When Ba3 Mg1 Se8 Y3 (R$\bar{3}$m) is calculated with r2SCAN+rVV10, the average QTAIM atomic volume of Ba is 27.9 Å^3, the average QTAIM atomic volume of Y is 15.6 Å^3, the average QTAIM atomic volume of Mg is 6.6 Å^3 and the average QTAIM atomic volume of Se is 38.4 Å^3. We ran DFT-r2SCAN on Nb12IrAl3 (Pmmm) and found that its average QTAIM atomic volume of Nb is 17.2 Å^3, its average QTAIM atomic volume of Ir is 23.3 Å^3 and its average QTAIM atomic volume of Al is 15.5 Å^3. We ran DFT-r2SCAN on Ir2 La4 Sb1 (Cmcm) and found that its average QTAIM atomic volume of La is 25.3 Å^3, its average QTAIM atomic volume of Ir is 33.9 Å^3 and its average QTAIM atomic volume of Sb is 44.9 Å^3. When Rh1 S8 Sn4 (R$\bar{3}$m) is calculated with DFT-r2SCAN, the average QTAIM atomic volume of Rh is 14.9 Å^3, the average QTAIM atomic volume of Sn is 16.3 Å^3 and the average QTAIM atomic volume of S is 26.1 Å^3. We ran DFT-r2SCAN on Na1 Np3 O12 Rb2 (R$\bar{3}$m) and found that its average QTAIM atomic volume of Rb is 31.4 Å^3, its average QTAIM atomic volume of Na is 8.4 Å^3, its average QTAIM atomic volume of Np is 13.4 Å^3 and its average QTAIM atomic volume of O is 17.3 Å^3. We ran DFT-r2SCAN on Ni3 Sb1 Zn2 (P$\bar{3}$m1) and found that its average QTAIM atomic volume of Ni is 12.2 Å^3, its average QTAIM atomic volume of Zn is 11.6 Å^3 and its average QTAIM atomic volume of Sb is 17.8 Å^3. We ran DFT-r2SCAN on F3 Fr1 Pb1 (R3c) and found that its average QTAIM atomic volume of Fr is 40.4 Å^3, its average QTAIM atomic volume of Pb is 21.6 Å^3 and its average QTAIM atomic volume of F is 17.2 Å^3. When Cu1 Dy2 Rb1 Se4 (Cmcm) is calculated with r2SCAN+rVV10, the average QTAIM atomic volume of Rb is 25.3 Å^3, the average QTAIM atomic volume of Dy is 16.5 Å^3, the average QTAIM atomic volume of Cu is 14.4 Å^3 and the average QTAIM atomic volume of Se is 33.3 Å^3.